Simulation summary

r2SCAN meta-GGA gives the (021) surface plane of Co₅SrP₃ [Cmcm] a surface energy σ of 1.8 J/m².